Calculated properties

Sc2Cu2Bi (P4/mbm), neutral N interstitial, 30-atom cell by DFT (LDA) => N(E) within ~0.4 eV of E_F 0.536 states/eV per atom
Ba5In2Sn (Fmmm), Sb_Sn defect, 1 in 4 by optPBE-vdW => N(E) within ~0.4 eV of E_F 1.093 states/eV per atom